Formula; Space group; System; Method; Remark; Result
methylated amorphous SiO₂ with 2.8 Si-CH₃/nm² and 1.4 OH/nm² (model of SiOCH); -; reaction O-H* + SiH3Cl → O-SiH3* + HCl, simulation cell cross-section 1.45 nm²; r2SCAN+rVV10; "one patch of a glass that a learned potential made; the slab may have a lower form"; Si-O distance of the bond formed in the reaction, in the product geometry 1.64 Å
monoclinic HfO2; P21/c; Sn on Hf's site next to interstitial H, charge +1, C1 symmetry, local vibrational mode: the highest of 2, mainly a stretch of O-H; r2SCAN meta-GGA; -; "H→D isotope shift of the defect's harmonic vibrational frequency -959.4 cm^-1; harmonic frequency ratio r = ω(H)/ω(D) for deuterium substitution of the defect's hydrogen 1.375; change in harmonic vibrational frequency on ¹⁸O labelling of one ¹⁶O lying 0.98 Å from the H of the defect -11.0 cm^-1"
Mn at the (112̄1)[11̄00] symmetric tilt boundary in hexagonal close-packed Ru; -; solute in place of Ru, solute density per area 4.77 nm⁻²; LDA + Landauer transport; "the same calculation in r2SCAN missed its lab check on pure metals' clean boundaries; the functionals differ widely on the added resistance; what a magnetic solute adds depends strongly on the functional; may not be converged"; "impurity-induced excess boundary resistance (resistance × area) 0.062 fΩ m²; resistance–area product (RA) 0.458 fΩ m²; mean probability of electron backscattering at the interface 41.8 %; conductance per area from the Landauer formula 0.9139 ×10¹⁵ S/m²"
Si0.5Ge0.5(100)-(2×1), with one H on each dimer atom; -; etch step (*Ge)2(*GeH)Si(OH) + H2O(g) + H2O(g) → (*Ge)2Si(OH)2 + *GeH2 + H2O(g) (H2O breaking the Si-Ge dimer bond, with a second H2O as the proton's relay), at the Si that starts bonded to O at 1.66, Ge at 2.39, Ge at 2.39 and Ge at 2.46 Å, whose 2.46 Å bond breaks, 1.22 nm² cell; transition-state theory on rev-vdW-DF2//r2SCAN+rVV10; "r2SCAN+rVV10 missed its lab check on barriers; one random arrangement of the alloy"; "common logarithm of the rate coefficient in s⁻¹ for crossing the barrier from the adsorbed state at 25 °C -3.4; common logarithm of the rate coefficient in s⁻¹ for crossing the barrier from the adsorbed state at 250 °C 2.8; common logarithm of the rate coefficient in s⁻¹ for crossing the barrier from the adsorbed state at 600 °C 6.0"
gas-phase reaction AlH3(NMe3) → AlH3 + NMe3; -; -; ωB97M(2)//PBE0-D3(BJ); this method missed its lab check; bond dissociation enthalpy at 298 K 137.0 kJ mol⁻¹
I⁻ production by DEA to gas-phase CHFClI with CHFCl as the neutral fragment; -; -; ωB97M-V//ωB97X-D3(BJ); not checked against measurements; minimum energy thermochemically required for the reaction at 0 K -0.92 eV
amorphous Al₂O₃ film surface with an areal OH density of 7.2/nm²; -; "reaction O-H* + MoCl5 → O-MoCl4* + HCl at a full inhibitor layer of hexafluoroacetylacetone (enol) (bound by Hhfac + OH* → C5HO2F6* + H2O; 2.7 per nm²), 1.11 nm² surface unit cell, gas-phase pressure of 10 Pa"; transition-state theory on rev-vdW-DF2//r2SCAN+rVV10; "not checked against measurements; one patch of a glass that a learned potential made; the slab has a lower form; with estimated vibrations"; "Arrhenius activation energy of the reaction from the adsorbed state at 400 °C 2.50 eV; log10 of the first-order rate constant for reaction of the adsorbed species, in s⁻¹, at 400 °C -8.4; lg(k_rev/s⁻¹), T = 400 °C 9.7; decadic logarithm of the reaction probability per incident molecule at 400 °C -23.0"
4H-carborundum; -; N_C-V_Si pair, ground-state structure at each charge state q; HSE06 hybrid DFT; not checked against measurements; "minimum principal component of the elastic dipole tensor, charge state -1, Fermi level at the valence band maximum (positive for expansion) -3.7 eV; intermediate principal value of the elastic dipole tensor (positive = expansive) for charge state -1, Fermi level at the VBM -1.2 eV; maximum principal elastic dipole, charge -1, E_F − E_VBM = 0 (positive for expansion) 5.6 eV"